Simulation summary

[r2SCAN] Ga dangling bond (backed by two As and one O) with added H near the interface of Al2O3 on cation-terminated In0.5Ga0.5As(001), interface 1 (cation-terminated upper (001) face of In0.5Ga0.5As under Al2O3), 0.4 Å into In0.5Ga0.5As (remark: one site in one model; shallow levels aren't counted; a lower structure may be missing): stable charge state across the In0.5Ga0.5As band gap = 0.00 e